Simulation summary

amorphous In-Ga-Zn oxide (In:Ga:Zn = 1:4:1), O atom (bonded to 3 Ga; 3.62 Å from the defect) at interstitial H (charge +1; as a hydroxyl; nearest metals In at 2.4 Å, Ga at 2.5 Å, Ga at 2.6 Å, Ga at 2.8 Å and Ga at 3.0 Å)
functional: HSE06 on r2SCAN geometries
remark: such values missed their lab check; a learned potential made the glass
quadrupole coupling C_Q of ¹⁷O: 5.60 MHz

a-InGaO (In:Ga = 1:2), Ga atom (bonded to 5 O; 3.94 Å from the defect) at an O vacancy holding one H (charge +1; as H on metal; the missing O was bonded to 2 In and 1 Ga; nearest metals Ga at 1.9 Å, In at 2.2 Å, In at 2.4 Å, Ga at 3.0 Å and Ga at 3.4 Å)
functional: r²SCAN
remark: such values missed their lab check; a learned potential made the glass; the sign means little, as η is near 1
quadrupole coupling C_Q of ⁷¹Ga: -17.7 MHz
field-gradient asymmetry η: 0.94

clean Ge(001)-(2×1) apart from the reaction site, reaction BH2* → BH* + H* (decomposition of an adsorbed fragment; the group's H moves to a surface Ge atom that is three or more bonds from its site, and its B atom bonds to a surface Ge atom that is two bonds from its site) at the two atoms of one dimer (Ge-BH2 and Ge-H), cell cross-section 2.56 nm² parallel to the surface
functional: r2SCAN+rVV10
remark: a state with two lone dangling bonds may have a lower, spin-polarized form; the surface rearranged as it relaxed
length of the new H-Ge bond in the product: 1.55 Å
length of the new B-Ge bond in the product: 2.07 Å

Pt [Fm-3m], 1/6[11-2](111) slip, 3% compressive strain normal to the plane, including the work done against the constant normal stress
functional: PBEsol on r2SCAN geometries
remark: not checked against measurements
unstable stacking fault energy (relaxed only along the normal): 449 mJ/m²
fault energy after the whole slip (relaxed only along the normal): 408 mJ/m²

organosilicate glass (SiCOH) with one methyl group to three Si (modelled as Si30C10O55H30), one CH4 molecule, at one cell's bottleneck, centred 1.69 Å from the nearest atom of the undisturbed glass, closest contact H to H 1.99 Å, at the transition state
functional: r2SCAN+rVV10
remark: the glass is a bond-switching model; a lower path may be missing
harmonic wavenumber of the guest with the glass held still (7th highest mode): 1340 cm-1
harmonic wavenumber of the guest with the glass held still (8th highest mode): 1330 cm-1
harmonic wavenumber of the guest with the glass held still (9th highest mode): 1320 cm-1
harmonic wavenumber of the guest with the glass held still (10th highest mode): 410 cm-1
harmonic wavenumber of the guest with the glass held still (11th highest mode): 310 cm-1
harmonic wavenumber of the guest with the glass held still (12th highest mode): 260 cm-1

rutile SnO2 [P4_2/mnm], yttrium on the tin site, charge state -1, free-carrier scattering neglected, defect concentration 1 × 10²⁰ cm⁻³, directionally averaged
functional: HSE06 (partly with r2SCAN force constants) + T-matrix and Boltzmann transport
remark: the same calculation in r2SCAN missed its lab check on dopants that give free carriers; the defect's scattering is probably a little low
lattice thermal conductivity at 300 K (with only the defect's force-constant change): 39.8 W/(m K)

F in place of one Si atom 5.4 Å below the Si-terminated C49-TiSi2(021) surface, axes a < c < b
functional: r2SCAN+rVV10 on rescaled rev-vdW-DF2 geometries
remark: the same calculation in rev-vdW-DF2 missed its lab check on pure metals; the real surface would probably be partly covered by its own adatoms
substitution energy (F taken from gaseous HF minus ½ H2, Si returned to solid Si): 1.62 eV

the product complex of the gas-phase ligand exchange BBr3 + AlH3 → BHBr2 + AlH2Br, singlet
functional: PW6B95-D3(BJ)//ωB97X-D3(BJ)
remark: not checked against measurements
enthalpy at 298 K relative to the separated reactants: -223.4 kJ/mol

surface-bound Al(2,4-pentanedionate)I2 on RhAl (110), Al/Rh-terminated, acac: acetylacetonate
functional: rev-vdW-DF2
remark: this method missed its lab check on binding energies; an adsorbate has partly split; some starts fell apart, so it may be short-lived
harmonic free energy of adsorption at 10 Pa (200 °C): -1.67 eV
harmonic free energy of adsorption at 10 Pa (300 °C): -1.39 eV
harmonic free energy of adsorption at 10 Pa (400 °C): -1.11 eV

the aqueous reaction CH3C(O)OOH + Ge(SiH3)(OSiH3)3 → CH3COOH + Ge(OSiH3)4, undissociated molecules at 1 mol/L in pure water, no explicit solvent
functional: DLPNO-CCSD(T)/CBS//B3LYP-D4 plus ωB97M-V/SMD solvation
remark: checked against only a few measurements
Gibbs energy of reaction at 25 °C: -443.1 kJ/mol

amorphous HfO2 with 6.7 OH per nm², dimethylbis(methylcyclopentadienyl)hafnium adsorbed on a full inhibitor layer of aniline (bound by aniline + OH* → C6H6N* + H2O; 4.2 per nm²), less one molecule per cell,, 1.19 nm² cell
functional: transition-state theory on optB88-vdW//r2SCAN+rVV10
remark: not checked against measurements; one patch of a glass that a learned potential made; with estimated vibrations
Arrhenius activation energy of molecular desorption (250 °C): 0.93 eV
log10 of the rate constant of molecular desorption in s⁻¹ (150 °C): 7.2
log10 of the rate constant of molecular desorption in s⁻¹ (250 °C): 9.4
log10 of the rate constant of molecular desorption in s⁻¹ (350 °C): 10.8

Al3Sc [Pm-3m], isolated 1.02 nm thick (100) slab, 5 atomic layers, Al-terminated on both sides, ordered Cl adlayer of 6 atoms/nm² on the top surface, T = 300 K, transport along [010]
functional: RPBE on rescaled r2SCAN geometries
remark: not checked against measurements
ballistic conductance per width: 5.68 G₀/nm
ballistic conductance per cross-sectional area: 0.425 ×10¹⁵ S/m²
ratio to the bulk's ballistic conductance per area: 0.741
ratio to the bulk's conductivity (at the same constant relaxation time): 0.587
ratio to the clean film's ballistic conductance (along the same crystal direction): 0.790

Si(100)-(2×1), with one H on each dimer atom, band of the symmetric N-C stretch of CH3 bonded to N (mixed with the rock of CH3 bonded to N; 2 modes per cell) at the reacting site after the step Si-H* + HfCp(NMe2)3 → Si-Hf(C5H5)(NMe2)2* + HNMe2, 1.2 nm² cell
functional: rev-vdW-DF2
remark: not checked against measurements; the product may have lower forms
infrared intensity (per cell, field normal to the surface): 5.1 km/mol

reaction Cu(hfac)* → Cu* + hfac* on Cu(111), hfac: hexafluoroacetylacetonate
functional: harmonic transition-state theory on rev-vdW-DF2
remark: this method missed its lab check on barriers
log10 of the forward rate constant in s⁻¹ (200 °C): 5.7
log10 of the forward rate constant in s⁻¹ (300 °C): 7.0
log10 of the forward rate constant in s⁻¹ (400 °C): 7.9
log10 of the backward rate constant in s⁻¹ (300 °C, per site at unit coverages): 11.8

Si dangling bond back-bonded to two Si atoms and one O atom near the interface of the HfO2/nitrided SiO2/Si(001) stack, top interface SiO2/Si(001), no. 1, 0.4 Å on the Si side
functional: HSE06
remark: one site in one model; shallow levels aren't counted
stable charge with the Fermi level at the VBM of Si: 1 e
stable charge with the Fermi level at the CBM of Si: -1 e

Mo in place of one Ni atom 1.7 Å below the Ni/Si-terminated NiSi(111) surface, axes b < a < c
functional: rev-vdW-DF2
remark: this method missed its lab check on pure metals
substitution energy (Mo taken from solid Mo, Ni returned to ferromagnetic solid Ni): 1.37 eV
segregation energy (from the like site 4.0 Å deep, negative if this site is favored): -0.04 eV

the reaction MoH2Cp2* + O* → MoH2(cyclo[CCHCHCHCH])(Cp)* + OH* on Mo(110) precovered with 6.8 O per nm², 1.75 nm² cell
functional: RPBE//rev-vdW-DF2
energy of the transition state less that on the clean surface, both relative to the gas: 1.33 eV

amorphous SiO2 slab terminated with OH at an areal density of 4.1 nm⁻², etch step (*O)Si(OH)3 + H2O(g) → *OH + Si(OH)4(g) (H2O breaking the last Si-O back bond, with a neighbouring group of the surface as the proton's relay; once the site has reacted with 2 H2O), at the silicon atom originally bound to oxygen at 1.61, 1.61, 1.63 and 1.65 Å, with the 1.63 Å bond being cleaved, 1.45 nm² slab model
functional: r2SCAN+rVV10
remark: one patch of a glass that a learned potential made; one site of one small amorphous model; the surface is metastable, as it has a lower form
change in the cell's outward dipole (after the step, with any gaseous product gone, from the surface before the step): -0.36 e Å

removal of one hydrogen atom from an isolated Sn(O)H molecule to leave SnO
functional: ωB97M-V//ωB97X-D3(BJ)
remark: not checked against measurements
bond dissociation energy at 0 K: 0.83 eV

wurtzite ZnO, vacancy-assisted diffusion of substitutional nitrogen on oxygen sites, path: the lowest for long-range travel within one plane, charge +1
functional: HSE06
remark: a rival form or path lies close; not checked against measurements
lowest principal value of the saddle's elastic dipole less the ground state's orientation average (positive if it expands the crystal): -4.7 eV
middle principal value of the saddle's elastic dipole less the ground state's orientation average (positive if it expands the crystal): 1.3 eV
highest principal value of the saddle's elastic dipole less the ground state's orientation average (positive if it expands the crystal): 5.4 eV

polar dissociation of an isolated RuH2F molecule by electron impact to isomerized RuH2⁺ and F⁻
functional: PBE0-D3(BJ)//ωB97X-D3(BJ)
remark: not checked against measurements; a species has a lower, rearranged form
thermochemical threshold energy at 0 K: 8.29 eV

Rh(CH2CHCH2)(CO)2* fragmentation step giving Rh(CO)2* + CH2CHCH2* on an Rh(111) slab
functional: optB88-vdW//rev-vdW-DF2
remark: the same calculation in rev-vdW-DF2 missed its lab check; DFT didn't follow the whole path
activation barrier from the adsorbed reactant: 0.61 eV
energy of the transition state relative to the gas-phase reactant: -2.64 eV

*CH3C(CH3)OH → *CH3C(CH2)OH + *H over Ru(0001)
functional: harmonic transition-state theory on rev-vdW-DF2
remark: this method missed its lab check on barriers
log10 of the forward rate constant in s⁻¹ (200 °C): 9.2
log10 of the forward rate constant in s⁻¹ (300 °C): 9.9
log10 of the forward rate constant in s⁻¹ (400 °C): 10.4
log10 of the backward rate constant in s⁻¹ (300 °C, per site at unit coverages): 4.3

AlClF(ads) → AlCl(ads) + F(ads) on Al-terminated RuAl(100)
functional: rev-vdW-DF2
remark: this method missed its lab check
activation barrier from the adsorbed reactant: 0.63 eV

the gas-phase reaction Al(CH3CH(CH2)CH3)2(CH2CHCH2) → Al(CH3CH(CH2)CH3)(CH2CHCH2) + CH3CH(CH2)CH3
functional: CCSD(T)//PBE0-D3(BJ)
remark: not checked against measurements
reaction enthalpy at 298 K: 314.5 kJ/mol

ZrO2 with the monoclinic P21/c structure and dual cation substitution by Al (3.12%) and Ta (3.12%), zero external stress, random alloy modelled by one Zr30AlTaO64 SQS
functional: r²SCAN
remark: not checked against measurements
energy relative to the polar Pca21 phase: -52.1 meV per formula unit

TiC [Fm-3m], randomly located titanium vacancy defects (V_Ti), concentration 6% on the titanium sublattice, 2.9 per 100 sites overall
functional: PBEsol
shortest distance from Ti to the nearest Ti: 2.97 Å
shortest distance from Ti to the nearest C: 2.06 Å
shortest distance from C to the nearest C: 2.92 Å

cubic diamond (C), substitutional oxygen impurity, q = -1, S = 1/2, n_def = 1 × 10²⁰ cm⁻³, no scattering by free electrons or holes
functional: r2SCAN + T-matrix and Boltzmann transport
remark: this method missed its lab check on dopants that give free carriers; leaves out scattering by the defect's spin or reorientation; rough, as its spin state depends on the k-points
mean phonon-defect scattering rate from the mass change alone (4 THz): 0.0048 ns⁻¹
mean phonon-defect scattering rate from the mass change alone (6 THz): 0.026 ns⁻¹
mean phonon-defect scattering rate from the mass change alone (8 THz): 0.091 ns⁻¹
mean phonon-defect scattering rate from the mass change alone (12 THz): 0.64 ns⁻¹
mean phonon-defect scattering rate from the mass change alone (16 THz): 4.0 ns⁻¹
mean phonon-defect scattering rate from the mass change alone (24 THz): 10 ns⁻¹

HfZrO4 [Pc], Si on Hf's site next to interstitial O, an ordered alloy, in its lowest form at each charge
functional: HSE06
remark: not checked against measurements
lowest principal value of the elastic dipole (positive if it expands the crystal) (charge 0): -1.6 eV
middle principal value of the elastic dipole (positive if it expands the crystal) (charge 0): 5.2 eV
highest principal value of the elastic dipole (positive if it expands the crystal) (charge 0): 14.2 eV

slab model of the orthorhombic Pca21 ZrO2 (001) surface (free-standing, 6 cation layers), polar axis ∥ c, HCl coverage of 1 per 27 Å² cell on each face, face signs from as-cut P
functional: r2SCAN+rVV10
remark: not checked against measurements; the film left that phase as it relaxed, and what it became depends on the search
change from the bulk in the spacing between cation layers 1 and 2 (counted from the polarization's positive face): 4.5 %
change from the bulk in the spacing between cation layers 2 and 3 (counted from the polarization's positive face): 4.2 %
change from the bulk in the spacing between cation layers 3 and 4 (counted from the polarization's positive face): 2.8 %
change from the bulk in the spacing between cation layers 4 and 5 (counted from the polarization's positive face): 4.1 %
change from the bulk in the spacing between cation layers 5 and 6 (counted from the polarization's positive face): 4.6 %

In-Ga-Zn oxide (amorphous, 2:1:2 metal atomic ratio), Ga atom (bonded to 5 O; 2.94 Å from the defect) at interstitial H (charge -1; as a hydroxyl; nearest metals Ga at 2.4 Å, Zn at 2.4 Å, Zn at 2.6 Å, Zn at 2.7 Å and Zn at 2.9 Å)
functional: LAK on r2SCAN geometries
remark: such values missed their lab check; a learned potential made the glass; metals trap two of the electrons, and in HSE06 such forms are almost never as stable as charge +1; includes a lasting rearrangement of the glass
quadrupole coupling C_Q of ⁷¹Ga: -12.8 MHz

cation-codoped polar orthorhombic ZrO2 containing Ca (6.25% of cation sites) and W (6.25% of cation sites), zero external stress, random alloy modelled by one Zr28Ca2W2O64 SQS
functional: r2SCAN+rVV10
effective coordination number of Ca: 6.7
mean bond length of Ca: 2.300 Å
effective coordination number of Zr: 6.6
mean bond length of Zr: 2.142 Å
effective coordination number of W: 6.2
mean bond length of W: 1.968 Å